Calculated properties

r²SCAN gives a sheet of ZrSnS2Te2 (+0.75% biaxial strain in its plane) (remark: doubtful) an electron work function of 5.3 eV.

GGA-PBEsol predicts that a sheet of Pt3SSe2Te3 (remark: doubtful) has an electron work function of 5.1 eV.

LAK predicts that a sheet of WS2 has an electron work function of 6.0 eV.

GGA-PBEsol gives a sheet of RuIrCl6 an electron work function of 5.8 eV.

r²SCAN gives a sheet of Y2C2IBr (+2% uniaxial strain along a shortest lattice vector) (remark: doubtful) an electron work function of 4.5 eV.

GGA-PBEsol gives a sheet of Ti2Hf2S4TeSe3 (-1.5% uniaxial strain along a shortest lattice vector) (remark: doubtful) an electron work function of 5.4 eV.

GGA-PBE gives a sheet of MoSnSe4 an electron work function of 5.3 eV.

GGA-PBEsol gives a sheet of MoHfTe4 an electron work function of 5.1 eV.

r²SCAN predicts that a sheet of MoReS3Se (remark: doubtful) has an electron work function of 4.3 eV.

HSEsol predicts that a sheet of ZrSSe (on the lattice of TiSSe) (remark: doubtful: this k-mesh is coarse for a metal) has an electron work function of 5.5 eV.

HSE predicts that a sheet of SnSeTe (remark: doubtful: this k-mesh is coarse for a metal) has an electron work function of 5.4 eV.

rSCAN predicts that a sheet of MnPTe3 (remark: doubtful) has an electron work function of 4.3 eV.

GGA-PBE gives a sheet of ZrWS4 (-0.5% uniaxial strain in its plane, at right angles to a shortest lattice vector) an electron work function of 6.1 eV.

LDA gives a sheet of TiSnSSe3 (remark: doubtful) an electron work function of 5.8 eV.

GGA-PBEsol gives a sheet of MgC12 (on the lattice of CdC12) (remark: doubtful) an electron work function of 4.0 eV.

MS2 predicts that a sheet of WTe2 (+1% uniaxial strain in its plane, at right angles to a shortest lattice vector) has an electron work function of 4.5 eV.